Calculated properties

compound; system; method; remark; largest local magnetic moment (spin contribution) [Bohr magnetons]
LN-type ZnTiO3; point defect Mo_Ti, 1 in 8; r2SCAN meta-GGA; doubtful: two programs disagree under PBEsol; 1.568